crystal	space group	method	mean distance from the Li site to its 6 nearest neighbours [Å]
Li2GaScO4	P2/m	r2SCAN	2.177